{"formula": "BaCuGaP2", "sg": "I-4m2", "case": "+1.12% [100]/[001] shear strain", "xc": "GGA-PBE", "E_strained − E_unstrained [meV atom⁻¹]": -0.022, "shear stress component [GPa]": 0.052}
{"formula": "MoS4W", "sg": "P-3m1", "case": "-0.5% (0001) biaxial strain", "xc": "r2SCAN+D3(BJ)+SOC", "E_strained − E_unstrained [meV atom⁻¹]": 0.844, "⟨σ∥⟩ (tension positive) [GPa]": -1.531}
{"formula": "BaO6Ru2Sr", "sg": "Amm2", "case": "uniaxially strained by +1.5% along [100], zero transverse strain", "xc": "SevenNet-0 (machine-learned potential)", "E_strained − E_unstrained [meV atom⁻¹]": 2.176, "σ (uniaxial, tension positive) [GPa]": 3.442}
{"formula": "AlCu", "sg": "P-6m2", "case": "under uniaxial strain of -1% in the [1-100] direction", "xc": "MACE-MPA-0 (machine-learned potential)", "E_strained − E_unstrained [meV atom⁻¹]": 0.531, "σ (uniaxial, tension positive) [GPa]": -1.269}
{"formula": "AlInP2", "sg": "P-4m2", "case": "under uniaxial strain of +1% in the [001] direction", "xc": "GFN1-xTB (tight binding)", "E_strained − E_unstrained [meV atom⁻¹]": 0.377, "σ (uniaxial, tension positive) [GPa]": 0.510}
{"formula": "CoPd3Ni2", "sg": "Amm2", "case": "+3% biaxial strain in the (001) plane", "xc": "EAM (force field)", "E_strained − E_unstrained [meV atom⁻¹]": 15.47, "⟨σ∥⟩ (tension positive) [GPa]": 6.082}
{"formula": "AlCr4CuTe8", "sg": "F-43m", "case": "under uniaxial strain of -2.4% in the [110] direction", "xc": "MACE-MPA-0 (machine-learned potential)", "E_strained − E_unstrained [meV atom⁻¹]": 2.371, "σ (uniaxial, tension positive) [GPa]": -1.154}
{"formula": "Li7O6Sb", "sg": "R3", "case": "+1.2% [1-100]/[11-20] shear strain", "xc": "GGA-PBEsol", "E_strained − E_unstrained [meV atom⁻¹]": 0.208, "shear stress component [GPa]": 0.610}
{"formula": "Ta2NbN3", "sg": "P-6m2", "case": "-1.6% uniaxial strain along [1-100]", "xc": "MACE-MPA-0 (machine-learned potential)", "E_strained − E_unstrained [meV atom⁻¹]": 4.616, "σ (uniaxial, tension positive) [GPa]": -8.398}
{"formula": "tetragonal O2Zr", "case": "under uniaxial strain of +2% in the [110] direction", "xc": "PET-OMat-S (machine-learned potential)", "E_strained − E_unstrained [meV atom⁻¹]": 5.397, "σ (uniaxial, tension positive) [GPa]": 7.482}
{"formula": "SiSn", "sg": "P3m1", "case": "-1% biaxial strain in the (11-20) plane", "xc": "MACE-MPA-0 (machine-learned potential)", "E_strained − E_unstrained [meV atom⁻¹]": 1.611, "⟨σ∥⟩ (tension positive) [GPa]": -0.948}
{"formula": "Br2CsK", "sg": "P-3m1", "case": "(0001)-plane biaxial strain: +1.5%, cell clamped out of plane", "xc": "GGA-PBEsol", "E_strained − E_unstrained [meV atom⁻¹]": 1.407, "⟨σ∥⟩ (tension positive) [GPa]": 0.401}
{"formula": "AlAsIn5P5", "sg": "P3m1", "case": "under uniaxial strain of +2.4% in the [1-100] direction", "xc": "GFN1-xTB (tight binding)", "E_strained − E_unstrained [meV atom⁻¹]": 3.048, "σ (uniaxial, tension positive) [GPa]": 1.618}
{"formula": "N3Sc2Y", "sg": "P4/mmm", "case": "+1.5% (100) biaxial strain", "xc": "GGA-PBEsol", "E_strained − E_unstrained [meV atom⁻¹]": 6.840, "⟨σ∥⟩ (tension positive) [GPa]": 6.270}
{"formula": "Sc3InN4", "sg": "C2/m", "case": "+1.5% uniaxial strain along [001], other dimensions held", "xc": "PET-OMat-S (machine-learned potential)", "E_strained − E_unstrained [meV atom⁻¹]": 2.916, "σ (uniaxial, tension positive) [GPa]": 5.249}
{"formula": "Cu2H2OS", "sg": "Pm", "case": "-2.4% uniaxial strain along [010], other dimensions held", "xc": "PET-OMat-S+D3(BJ) (machine-learned potential)", "remark": "doubtful: it relaxed to a cell whose proportions differ from the given one's by over 8%", "E_strained − E_unstrained [meV atom⁻¹]": 2.647, "σ (uniaxial, tension positive) [GPa]": -4.061}